DFT results

SnSbSe4 [P2/m, no. 10], 119Sn Mössbauer parameters by r²SCAN+rVV10 -> δ(Sn) relative to CaSnO3 or SnO2 1.41 mm/s, quadrupole splitting ΔEQ of Sn -0.08 mm/s, Vzz at the Sn nucleus 0.93 ×10²¹ V/m², (Vxx − Vyy)/Vzz at the Sn site 0.06
AuInSn [P42/mmc, no. 131], 119Sn Mössbauer parameters by r²SCAN -> δ(Sn) relative to CaSnO3 or SnO2 2.47 mm/s, quadrupole splitting ΔEQ of Sn -0.15 mm/s, Vzz at the Sn nucleus 1.82 ×10²¹ V/m², (Vxx − Vyy)/Vzz at the Sn site 0.00
BaAu4SnSb2 [P4/mmm], 119Sn Mössbauer spectrum by r²SCAN+rVV10 -> δ(Sn) relative to CaSnO3 or SnO2 2.01 mm/s, quadrupole splitting ΔEQ of Sn -0.09 mm/s
La3Co4Sn4 [I-43m, no. 217], 119Sn Mössbauer parameters by r²SCAN -> δ(Sn) relative to CaSnO3 or SnO2 1.79 mm/s, quadrupole splitting ΔEQ of Sn 0.93 mm/s, Vzz at the Sn nucleus -11.3 ×10²¹ V/m², (Vxx − Vyy)/Vzz at the Sn site 0.06